Calculated properties

Q: What does MACE-MPA-0 (machine-learned potential) give for Co2PdNi in #166?
A: The atomic volume is 12.3 Å3/atom.

Q: What does LDA give for Mn2SnTiO6 in R3?
A: The electron band mass is 1.44 mₑ.

Q: What does B3LYP give for GaBP2 in P-4m2 (-1% biaxial strain in the (001) plane)?
A: The theoretical bandgap is 1.52 eV.

Q: What does PBE give for Sc4YAlN6 in #5 (remark: doubtful)?
A: The electron band mass is 0.26 mₑ.